When the reaction O-BiCl2* + Sb(SiMe3)3 → O-BiCl(Sb(SiMe3)2)* + SiMe3Cl (ligand swap with a co-reactant; following O-H* + BiCl3 → O-BiCl2* + HCl; the grafted Bi is bonded to one O of the surface) on α-cristobalite SiO2(101) with 4.9 single silanols per nm² (1.63 nm² cell) is calculated with ωB97M-V//r2SCAN+rVV10 (remark: not checked against measurements), the activation barrier (from the adsorbed state) is 0.92 eV, the transition-state energy (relative to the separated reactants) is -0.23 eV, the reverse barrier (from the adsorbed products) is 1.06 eV and the overall barrier (largest rise from any state to a later one, desorption included) is 0.92 eV.
We ran ωB97M-V//r2SCAN+rVV10 on the reaction O-Hf(OtBu)3* + H2O → O-Hf(OH)(OtBu)2* + tBuOH (co-reactant's ligand exchange; following O-H* + Hf(OtBu)4 → O-Hf(OtBu)3* + tBuOH; the grafted Hf is bonded to two O of the surface) on monoclinic HfO2(-111) ALD starting surface with 2.3 terminal hydroxyls and 2.3 bridging hydroxyls (OH) per nm² (in-plane supercell area 1.31 nm²) (remark: r2SCAN+rVV10 missed its lab check on barriers; a higher saddle may lie on the way; the barrier may be largely the molecule's release from another site; the saddle may be that of another motion) and found that its activation barrier (from the adsorbed state) is 1.43 eV, its transition-state energy (relative to the separated reactants) is 0.08 eV and its reverse barrier (from the adsorbed products) is 1.56 eV.